Computed values

(1 0 0)-oriented Ca2Cu3O5 surface (space group #65), 5.8 Å thin film / PBEsol / E_vac − EF 4.3 eV
Zr6S3Se8Cl, atomically thin sheet, long dopant–dopant distance / HSE06 (remark: doubtful: the k-mesh, or the interpolation on it, may be too coarse) / calculated widest gap in the density of states around EF 0.944 eV
(0 0 1)-oriented V4W5 surface (space group #12), 13.0 Å thin film / HSE12s / calculated band gap 0.0 eV
(0 0 1)-oriented Cs2Po5 surface (space group #12), 10.6 Å thin film / HSEsol / calculated Eg^dir 0.699 eV
In2GaAlN2P2 (space group #1) / MACE-MPA-0 (machine-learned potential) / ΔH_mix relative to In3AlN2P2 (Cm) and Ga3AlN2P2 (Cm) -10.91 meV/atom
(10-10)-oriented ScPdGa surface (space group #189), 18.9 Å thin film / TASK / density of states N(E) averaged over approximately EF ± 0.2 eV 0.531 states/eV per atom
Sb3Te2 (space group R-3m) / HSE06 / calculated band gap 0.0 eV
Sr5N2Se2 (space group C2/m) / r²SCAN / mean atomic volume 27 A^3/atom
Pt5Ni4, slab cut parallel to the (001) plane, slab thickness ca. 8 Å, Miller indices {210} in the underlying cubic lattice, Ir substitution at the outermost Ni positions / HSE06 / calculated band gap 0.0 eV
(1 0 0)-oriented Sr8Ag surface (space group #139), 13.7 Å thin film / PBEsol / density of states N(E) averaged over approximately EF ± 0.2 eV 1.270 states/eV per atom
(11-20)-oriented MgPb3SnS5 surface (space group #160), 6.1 Å thin film / SCAN (remark: doubtful: it includes the strain energy of another functional's geometry) / E_surf 0.5 J/m²
Sr5BiAs2 (space group Fmmm) / r2SCAN+rVV10 / density of states N(E) averaged over approximately EF ± 0.4 eV 0.290 states/eV per atom
Pb5S3Te2 (space group R-3m), (010) surface, 4.3 Å film / HISS / valence band maximum below the vacuum level 5.1 eV
ScAuZnAl (space group #216) / PBEsol / mean atomic volume 17 A^3/atom
Hf3RuCu2 (space group #123) / r²SCAN / mean atomic volume 17 A^3/atom
TaMoS4 (space group #160) / MS0 / density of states N(E) averaged over approximately EF ± 0.4 eV 0.333 states/eV per atom